Relaxed structures from a DFT study of the aqueous equilibrium [Hg(C2O4)(H2O)3] ⇌ [Hg(C2O4)(OH)(H2O)]⁻ + H2O + H⁺; ligand, in any protonation state: oxalate

They can include metastable forms and fragments. Learned potentials proposed many of the starting structures.

A dissolved species (2 C, 1 H, 1 Hg and 5 O atoms, charge -1, singlet), relaxed in B3LYP-D4 in a continuum of water:
9
pbc="F F F"
Hg -0.528 -0.16 1.401
O -1.179 -0.498 -0.546
C -0.429 -0.238 -1.575
O -0.808 -0.444 -2.725
C 1.007 0.355 -1.317
O 1.699 0.591 -2.324
O 1.338 0.539 -0.112
O -0.152 0.073 3.361
H -0.948 -0.218 3.836

A dissolved species (2 C, 3 H, 1 Hg and 6 O atoms, charge -1, singlet), relaxed in B3LYP-D4 in a continuum of water:
12
pbc="F F F"
Hg -0.42 -0.818 1.169
O 0.398 1.496 0.725
C -0.149 1.964 -0.314
O 0.086 3.065 -0.845
C -1.242 1.065 -1.006
O -1.491 -0.097 -0.492
O -1.828 1.483 -2.004
O 1.63 -1.342 -0.618
O 0.343 -1.762 2.788
H -0.232 -2.525 2.961
H 1.619 -0.519 -1.131
H 1.286 -2.01 -1.232

A dissolved species (2 C, 3 H, 1 Hg and 6 O atoms, charge -1, singlet), relaxed in B3LYP-D4 in a continuum of water:
12
pbc="F F F"
Hg -0.177 -2.505 -0.06
O 0.15 2.742 1.225
C 0.174 2.534 -0.085
O 0.229 3.442 -0.887
C 0.123 1.016 -0.47
O 0.059 0.242 0.517
O 0.15 0.743 -1.686
O -0.405 -3 1.877
O 0.054 -2.047 -2
H -0.56 -3.958 1.915
H 0.098 -1.062 -1.994
H 0.104 1.853 1.647

A dissolved species (2 C, 3 H, 1 Hg and 6 O atoms, charge -1, singlet), relaxed in B3LYP-D4 in a continuum of water:
12
pbc="F F F"
Hg -0.392 -0.765 0.998
O -0.049 1.692 0.782
C -0.563 2.119 -0.291
O -0.545 3.292 -0.708
C -1.301 1.059 -1.195
O -1.329 -0.171 -0.792
O -1.828 1.421 -2.247
O 1.844 -1.134 -0.537
O 0.3 -1.613 2.703
H -0.048 -2.519 2.722
H 1.527 -1.575 -1.342
H 2.385 -1.807 -0.093

A dissolved species with 12 outer waters (2 C, 27 H, 1 Hg and 18 O atoms, charge -1, singlet), relaxed in B3LYP-D4 in a continuum of water:
48
pbc="F F F"
Hg 1.057 -0.674 1.776
O 1.39 1.317 1.096
C 0.639 1.871 0.212
O 0.825 3.018 -0.204
C -0.568 1.031 -0.331
O -0.923 0.048 0.369
O -1.098 1.393 -1.407
O 2.862 -1.48 -0.116
O 0.986 -2.566 2.575
H 0.306 -3.066 2.064
H 2.262 -1.884 -0.791
H 3.178 -2.227 0.443
O -0.583 4.914 -1.675
H -0.112 4.261 -1.111
H -0.736 4.405 -2.502
O -3.061 5.095 -0.549
H -2.159 5.089 -0.965
H -3.559 5.766 -1.04
O -3.774 2.462 -1.184
H -2.892 2.053 -1.261
H -3.581 3.4 -0.96
O 1.169 0.468 4.282
H 0.887 -0.369 4.725
H 0.391 1.045 4.314
O -0.893 -4.026 1.104
H -0.453 -4.818 0.759
H -1.138 -3.507 0.306
O 3.402 -3.461 1.763
H 2.499 -3.232 2.118
H 3.33 -4.377 1.457
O 1.158 -2.528 -1.98
H 0.231 -2.471 -1.633
H 1.314 -3.472 -2.129
O -0.865 2.969 -3.668
H -1.745 2.886 -4.067
H -0.888 2.37 -2.888
O -1.375 -2.252 -0.975
H -1.926 -1.921 -1.717
H -1.249 -1.437 -0.431
O 0.555 -2.072 5.169
H -0.377 -2.218 5.391
H 0.645 -2.355 4.216
O 4.224 0.804 -0.776
H 5.005 0.549 -1.287
H 3.78 -0.049 -0.554
O -2.554 -0.553 -2.85
H -2.093 0.15 -2.339
H -3.496 -0.35 -2.751

A dissolved species with 12 outer waters (2 C, 25 H, 1 Hg and 17 O atoms, charge -1, singlet), relaxed in B3LYP-D4 in a continuum of water:
45
pbc="F F F"
Hg 1.429 -0.257 0.771
O -0.18 0.979 -0.773
C 0.241 0.877 -1.956
O -0.407 1.142 -2.99
C 1.718 0.379 -2.143
O 2.257 0.474 -3.246
O 2.327 -0.11 -1.115
O 0.856 -0.545 2.705
H -0.025 -0.113 2.8
O 3.026 0.378 3.902
H 2.129 0.068 3.593
H 2.928 0.577 4.845
O -1.621 0.685 2.689
H -1.987 0.201 1.905
H -2.293 0.635 3.385
O 3.744 -2.354 3.178
H 2.849 -2.729 3.058
H 3.583 -1.435 3.474
O -2.13 -0.609 0.358
H -1.529 -0.004 -0.13
H -2.963 -0.603 -0.173
O -0.166 2.766 1.469
H -0.189 2.359 0.582
H -0.702 2.144 2.008
O -0.141 -2.614 0.146
H -0.925 -2.038 0.28
H 0.099 -2.948 1.034
O 2.609 2.317 1.799
H 2.78 1.786 2.603
H 1.644 2.509 1.809
O 0.979 -3.192 2.741
H 0.519 -3.615 3.481
H 0.829 -2.212 2.851
O -1.143 -0.409 -5.188
H -1.895 0.065 -5.575
H -0.916 0.104 -4.382
O -3.104 1.622 -2.757
H -2.124 1.495 -2.787
H -3.234 2.471 -2.308
O 1.483 0.349 -5.973
H 0.547 0.069 -5.897
H 1.752 0.464 -5.039
O -4.31 -0.358 -1.292
H -3.899 0.342 -1.861
H -4.446 -1.114 -1.883

A dissolved species with 12 outer waters (2 C, 29 H, 1 Hg and 19 O atoms, charge -1, singlet), relaxed in B3LYP-D4 in a continuum of water:
51
pbc="F F F"
Hg 1.141 -0.595 0.76
O -1.201 0.143 0.364
C -1.197 1.256 -0.226
O -2.123 2.089 -0.263
C 0.12 1.617 -0.99
O 1.185 0.958 -0.698
O 0.101 2.505 -1.848
O 2.231 -3.248 -1.66
O 1.632 -2.174 1.958
H 0.806 -2.711 2.004
H 1.314 -3.405 -1.327
H 2.802 -3.28 -0.858
O -0.421 -3.526 -0.93
H -0.633 -3.398 0.02
H -0.735 -2.726 -1.409
O 3.717 -3.29 0.698
H 2.951 -2.94 1.23
H 3.868 -4.188 1.027
O -1.587 1.043 3.777
H -1.683 1.361 4.687
H -2.244 1.559 3.241
O 0.091 5.086 -4.849
H -0.645 4.724 -4.296
H -0.133 4.834 -5.757
O 1.034 1.128 2.815
H 0.099 1.13 3.128
H 1.495 0.519 3.435
O -0.866 -3.351 1.842
H -1.184 -4.151 2.285
H -1.481 -2.618 2.113
O 2.309 -0.919 4.247
H 2.049 -1.48 3.467
H 1.778 -1.251 4.986
O -0.98 -1.333 -2.585
H -0.031 -1.133 -2.786
H -1.352 -1.645 -3.423
O -3.384 2.318 2.161
H -3.015 2.192 1.252
H -4.205 1.803 2.171
O -2.456 -1.227 2.347
H -2.161 -0.711 1.56
H -2.187 -0.642 3.084
O -1.806 3.952 -3.199
H -1.232 3.416 -2.605
H -2.276 4.563 -2.612
O 1.73 -0.86 -2.897
H 1.78 -0.151 -2.231
H 2.006 -1.682 -2.417
O 2.053 3.41 -3.669
H 1.444 4.013 -4.148
H 1.479 3.017 -2.979
